DFT results

| Compound | Symmetry | Case | Functional | Remark | Isotropic HFCC of magnesium-25 [MHz] | b(²⁵Mg) = (A∥ − a)/2 [MHz] |
|---|---|---|---|---|---|---|
| MgO | Fm-3m | N on O's site next to Na on Mg's site, charge -1, spin 1/2, about C4v symmetry, nucleus: Mg with 5 O at 2.05 to 2.11 Å and 1 N at 2.10 Å, 2.1 Å from the atom with the most spin | DD-PBE0 on HSE06 geometries | the isotropic part lacks core polarization | -13.6 | -2.70 |
| 3C-SiC | F-43m | Mg_Si, 3C polytype, charge +1, spin 3/2, about Td symmetry, nucleus: Mg with 4 C at 2.13 Å, part of the defect, 2.13 Å from the atom with the most spin | PBEsol on HSE06 geometries | the isotropic part lacks core polarization | 3.25 | 0.00 |